First-principles data

r2SCAN predicts that YMn2Co (Cmcm, no. 63) has a largest local moment of 3.62 μ_B, a saturation magnetisation μ_0M_s of 0.00 T, an abs(P(E_F)) of 0.00 % and a lowest energy among non-FM spin configurations, referenced to FM of -81 meV per magnetic atom.